formula & case & functional & remark & result \\
\hline
the aqueous cleavage of the Ge-Si bond of Ge(SiH3)2F-SiH3 (a cluster model of SiGe) by water & 3 further explicit waters, in pure water, associative path & PBE0-D3(BJ)/SMD//B3LYP-D4 & this method missed its lab check; the change with temperature is unreliable; ωB97M-V's barriers for Ge and SiGe are far above those from measured etch rates & log10 of the Eyring rate constant per bond (s⁻¹) in pure water at 80 °C -12.1; log10 of the Eyring rate constant per bond (s⁻¹) in pure water at 160 °C -9.0 \\
cleavage by aqueous HF of the Hf–N bond in a Hf(OH)3-NH2 cluster modeling the oxidized surface of hafnium nitride & 3 additional explicit water molecules, 1 M etchant, pathway in which the metal first binds the incoming group & ωB97M-V/C-PCM//B3LYP-D4 & this method missed its lab check; the change with temperature is unreliable; the metal has fewer neighbors than in many solids, so may react far more easily than its film; the metal may hold too few waters; ωB97M-V's barriers on metals are below measured ones & log10 k (Eyring, per bond, k in s⁻¹, 80 °C, 1 M etchant) 2.6 \\
Ge(OH)2F-SiH3 + H2O2 reaction in water (Ge–Si bond oxidation, cluster model of SiGe) & multistep oxidation in 1 M etchant with 3 extra explicit solvent waters & LC-ωPBE-D3(BJ)/SMD//B3LYP-D4 & this method missed its lab check; the change with temperature is unreliable; ωB97M-V's barriers for Ge and SiGe are far above those from measured etch rates & log10 k (Eyring, per bond, k in s⁻¹, 80 °C, 1 M etchant) -3.5 \\
aqueous cleavage of the In-O bond of In(OH)2(H2O)-OSi(OH)3 (a cluster model of a silicate of In) by acid hydrolysis with H3O⁺ & hydrolysis in 1 M etchant with 3 extra explicit solvent waters & r2SCAN-D4/SMD//B3LYP-D4 & this method missed its lab check; the change with temperature is unreliable; the metal has fewer neighbors than in many solids, so may react far more easily than its film; the metal may hold too few waters; ωB97M-V's barriers on metals are below measured ones; forms with a further bridge, which can be much lower, were left out & log10 k (Eyring, per bond, k in s⁻¹, 80 °C, 1 M etchant) 6.8; log10 k (Eyring, per bond, k in s⁻¹, 160 °C, 1 M etchant) 7.8 \\